1. Fm-3m NaBr(100) on Pnnm In4Se3(010): r²SCAN+rVV10 with HSE06 band edges valence-band offset (NaBr minus In4Se3) -2.44 eV, conduction-band offset (NaBr minus In4Se3) 2.27 eV
2. NaCl (100) (Fm-3m) deposited on CaZn2P2 (10-11) (P-3m1): r²SCAN+rVV10 with HSE06 band edges valence-band offset (NaCl minus CaZn2P2) -3.97 eV, conduction-band offset (NaCl minus CaZn2P2) 1.22 eV
3. GaSb (110) (F-43m) deposited on Li2Se (110) (Fm-3m), coincidence cell 2: r²SCAN+rVV10 with HSE06 band edges valence-band offset (GaSb minus Li2Se) 2.46 eV, conduction-band offset (GaSb minus Li2Se) -0.601 eV
4. InSe (0001) (P63/mmc) deposited on MnTe (0001) (P63/mmc): r²SCAN+rVV10 with HSE06 band edges valence-band offset (InSe minus MnTe) -0.153 eV, conduction-band offset (InSe minus MnTe) -0.0958 eV